PET-OMat-S (machine-learned potential) run on HfSiGe₂ (Pm) (remark: doubtful: the cell's symmetry or starting geometry may have kept it from a lower structure) finished: formation energy from the elements = 0.1 eV atom⁻¹
PBEsol run on KMgP (P4/nmm), -4.5% equibiaxial strain in (110), other strain components zero (remark: without LO-TO splitting) finished: highest phonon wavenumber at q = 0 (without LO–TO splitting) = 364 1/cm
LDA run on BaTi₂SnO₆ (P4/mmm) (remark: doubtful) finished: hole effective mass (harmonic mean over directions) = 0.826 m₀
PET-OMAD-S (machine-learned potential) run on CdZnO2 (P3m1), -2.25% biaxial strain in the (0001) plane (remark: without LO-TO splitting) finished: highest phonon wavenumber at q = 0 (without LO–TO splitting) = 553 1/cm
HSE06 run on B1 InN finished: computed min. direct gap = 1.827 eV; vs measured: InN (P63mc): band gap 0.68 eV (300 K, direct)
EAM (force field) run on PdCo3 (Cmmm) finished: B0 = 175 GPa
PET-MAD-S 1.6 (machine-learned potential) run on Y₂Sc₃N₅ (C2/m) (remark: without LO-TO splitting) finished: highest phonon wavenumber at q = 0 (without LO–TO splitting) = 615 1/cm
PBE+U run on NaCo₂TlO₄ (C2/m) finished: formation energy from the elements = -1.2 eV atom⁻¹